Q: What does DFT (PBE) give for rhombohedral ordered In₀.₅Ga₀.₅P₀.₅As₀.₅ in R3m (ε_biax = +0.5% in the (0001) plane)?
A: The unit cell dimension a is 4.162 angstrom, the unit-cell edge length c is 20.23 angstrom, the density is 4.769 g/cc, the mean distance to the closest neighbouring atom is 2.465 angstrom, the shortest center-to-vertex distance in the Ga coordination polyhedron is 2.383 angstrom and the maximum distance from Ga to its first-shell neighbors is 2.532 angstrom.

Q: What does r2SCAN+rVV10 give for triclinic ordered W₀.₅Mo₀.₅Te₀.₅Se₁.₅ in P1 ([001] axis strained uniaxially by -1%)?
A: The unit cell dimension a is 3.367 angstrom, the b is 5.754 angstrom, the unit-cell edge length c is 13.92 angstrom, the density is 8.165 g/cc, the mean distance to the closest neighbouring atom is 2.554 angstrom and the shortest center-to-vertex distance in the Se coordination polyhedron is 2.518 angstrom.

Task: estimate the DFT (PBEsol) result for HfSi5N8 in I-4 (-0.8% uniaxial strain along [001]).
Answer: unit cell dimension a 6.691 angstrom, unit-cell edge length c 6.532 angstrom, density 4.894 g/cc, mean distance to the closest neighbouring atom 1.757 angstrom, shortest center-to-vertex distance in the N coordination polyhedron 1.709 angstrom and maximum distance from N to its first-shell neighbors 1.810 angstrom

Q: What does DFT (PBE) give for tetragonal ordered CsPbCl₁.₅Br₁.₅ in P4̄m2 (ε_biax = +1% in the (001) plane)?
A: The unit cell dimension a is 5.937 angstrom, the unit-cell edge length c is 11.70 angstrom, the density is 4.134 g/cc, the mean distance to the closest neighbouring atom is 3.166 angstrom, the shortest center-to-vertex distance in the Cl coordination polyhedron is 2.834 angstrom and the maximum distance from Cl to its first-shell neighbors is 2.969 angstrom.